compound & space group & functional & remark & result \\
\hline
trigonal ordered Mg$_{0.5}$Zn$_{0.5}$Se & P3m1, trigonal & r²SCAN & - & orientationally averaged effective hole mass (harmonic average) 0.425 m_0; energy per atom referenced to the P$\bar{4}$m2 structure 2.44 meV per atom \\
tetragonal K$_2$Ca$_2$BiAs & P4mm, tetragonal & GGA-PBEsol & doubtful & orientationally averaged effective hole mass (harmonic average) 1.812 m_0 \\
tetragonal TiSi$_3$C$_4$ & P$\bar{4}$m2, tetragonal & GGA-PBEsol & - & orientationally averaged effective hole mass (harmonic average) 0.655 m_0; Voigt–Reuss–Hill shear modulus 94.49 GPa; VRH-averaged elastic modulus E 245.7 GPa; elastic tensor component C$_{11}$ 430.3 GPa; elastic tensor component C$_{12}$ 43.21 GPa \\
tetragonal Ca$_3$PbS$_4$ & P4/mmm, tetragonal & TASK & - & orientationally averaged effective hole mass (harmonic average) 0.210 m_0 \\
cubic TiIrBi & F$\bar{4}$3m, cubic & MGGAC & - & orientationally averaged effective hole mass (harmonic average) 0.470 m_0 \\
cubic BSbO$_4$ & F$\bar{4}$3m, cubic & GGA-PBEsol & doubtful & orientationally averaged effective hole mass (harmonic average) 2.424 m_0 \\
Sc2Se3 & R-3m & optPBE-vdW & - & orientationally averaged effective hole mass (harmonic average) 0.760 m_0; Voigt–Reuss–Hill shear modulus 18.14 GPa; VRH-averaged elastic modulus E 45.55 GPa; elastic tensor component C$_{11}$ 94.06 GPa; elastic tensor component C$_{12}$ 23.73 GPa \\
rhombohedral NaScCuAgCl$_6$ & R3, rhombohedral & LDA & doubtful & orientationally averaged effective hole mass (harmonic average) 3.552 m_0 \\
CsRbNaAlH6 & F-43m & HLE17 & - & orientationally averaged effective hole mass (harmonic average) 1.580 m_0 \\
ZnHgS2 & Pmn21 & vdW-DF3-opt2 & - & orientationally averaged effective hole mass (harmonic average) 0.424 m_0; maximum zone-centre phonon frequency ω$_{max}$ of the modelled cell 305.4 cm-1; ZnS–HgS mixing energy (P42/mnm endmembers as reference) 24.49 meV per atom \\
trigonal Hg$_2$PbSSe$_2$ & P3m1, trigonal & r²SCAN & doubtful: the gap is so narrow that the bands may be inverted & orientationally averaged effective hole mass (harmonic average) 0.172 m_0 \\
rhombohedral PbSc$_2$SnO$_6$ & R3, rhombohedral & r²SCAN & - & orientationally averaged effective hole mass (harmonic average) 2.674 m_0; Voigt–Reuss–Hill shear modulus 62.71 GPa; VRH-averaged elastic modulus E 165.2 GPa; elastic tensor component C$_{11}$ 266.2 GPa; elastic tensor component C$_{12}$ 131.1 GPa \\
Zn4SeTe3 & R3m & LDA & - & orientationally averaged effective hole mass (harmonic average) 0.162 m_0; Voigt–Reuss–Hill shear modulus 27.09 GPa; VRH-averaged elastic modulus E 70.36 GPa; elastic tensor component C$_{11}$ 100.0 GPa; elastic tensor component C$_{12}$ 39.74 GPa \\
monoclinic Sr$_2$PbSnO$_6$ & P2$_1$/c, monoclinic & GGA-PBEsol & - & orientationally averaged effective hole mass (harmonic average) 2.208 m_0; Voigt–Reuss–Hill shear modulus 63.68 GPa; VRH-averaged elastic modulus E 164.7 GPa; Poisson's ratio (Voigt–Reuss–Hill average) 0.293; aggregate compressional wave velocity V$_P$ 5.532 km/s \\
tetragonal CuAgB$_2$S$_4$ & I$\bar{4}$, tetragonal & GGA-PBEsol & - & orientationally averaged effective hole mass (harmonic average) 0.739 m_0; Voigt–Reuss–Hill shear modulus 47.03 GPa; VRH-averaged elastic modulus E 124.3 GPa; maximum zone-centre phonon frequency ω$_{max}$ of the modelled cell 649.6 cm-1; CuBS$_2$–AgBS$_2$ mixing energy (I$\bar{4}$2d endmembers as reference) 28.54 meV per atom; Poisson's ratio (Voigt–Reuss–Hill average) 0.321 \\
tetragonal K$_2$NaLiTe$_2$ & P$\bar{4}$m2, tetragonal & GGA-PBEsol & doubtful & orientationally averaged effective hole mass (harmonic average) 0.652 m_0 \\
hexagonal SbSeI & P6$_3$mc, hexagonal & r2SCAN+D3(BJ) & - & orientationally averaged effective hole mass (harmonic average) 0.855 m_0 \\
monoclinic YSc$_3$Al$_2$N$_6$ & P2/m, monoclinic & r²SCAN & - & orientationally averaged effective hole mass (harmonic average) 0.352 m_0 \\
monoclinic Ac$_2$Lu$_2$Te$_3$S$_3$ & Cm, monoclinic & r²SCAN & - & orientationally averaged effective hole mass (harmonic average) 0.517 m_0; AcLuS$_3$–AcLuTe$_3$ mixing energy (Cmcm endmembers as reference) 46.43 meV per atom \\
monoclinic NaLiCs$_2$S$_2$ & C2/m, monoclinic & GGA-PBEsol & doubtful & orientationally averaged effective hole mass (harmonic average) 1.127 m_0 \\
Rb4Pd2SeS3 & Cm & GGA-PBEsol & doubtful & orientationally averaged effective hole mass (harmonic average) 1.442 m_0 \\
Cs2TeCl4Br2 & I4/mmm & WC & - & orientationally averaged effective hole mass (harmonic average) 1.442 m_0; Voigt–Reuss–Hill shear modulus 7.31 GPa; VRH-averaged elastic modulus E 18.30 GPa; elastic tensor component C$_{11}$ 22.17 GPa; elastic tensor component C$_{12}$ 6.05 GPa \\
Li2ScGaSe4 & I-4 & vdW-DF3-opt1 & - & orientationally averaged effective hole mass (harmonic average) 1.240 m_0 \\
trigonal SrZn$_2$F$_6$ & P$\bar{3}$1m, trigonal & optB88-vdW & doubtful & orientationally averaged effective hole mass (harmonic average) 4.931 m_0 \\
cubic TlRbSe & F$\bar{4}$3m, cubic & r²SCAN & - & orientationally averaged effective hole mass (harmonic average) 1.047 m_0 \\
monoclinic Cu$_2$Al$_2$Se$_3$S & C2, monoclinic & r²SCAN & - & orientationally averaged effective hole mass (harmonic average) 0.546 m_0; maximum zone-centre phonon frequency ω$_{max}$ of the modelled cell 411.4 cm-1; CuAlSe$_2$–CuAlS$_2$ mixing energy (I$\bar{4}$2d endmembers as reference) 4.334 meV per atom \\
Ba2LaFeO6 & Fm-3m & LAK & not the ground state; doubtful & orientationally averaged effective hole mass (harmonic average) 1.798 m_0 \\
monoclinic NaCu$_2$Ag$_3$Cl$_6$ & C2, monoclinic & GFN1-xTB (tight binding) & doubtful & orientationally averaged effective hole mass (harmonic average) 5.109 m_0 \\
trigonal IrTeI & P3m1, trigonal & LDA & - & orientationally averaged effective hole mass (harmonic average) 0.609 m_0 \\
trigonal RbNaTeCl$_6$ & P312, trigonal & LDA & doubtful & orientationally averaged effective hole mass (harmonic average) 5.440 m_0 \\
monoclinic GaAl$_3$As$_2$Sb$_2$ & Cm, monoclinic & r²SCAN & - & orientationally averaged effective hole mass (harmonic average) 0.189 m_0 \\
tetragonal ordered BaS$_{0.25}$Se$_{0.75}$ & P4/mmm, tetragonal & r²SCAN & - & orientationally averaged effective hole mass (harmonic average) 0.564 m_0; Voigt–Reuss–Hill shear modulus 23.57 GPa; VRH-averaged elastic modulus E 59.12 GPa; elastic tensor component C$_{11}$ 69.63 GPa; elastic tensor component C$_{12}$ 35.68 GPa \\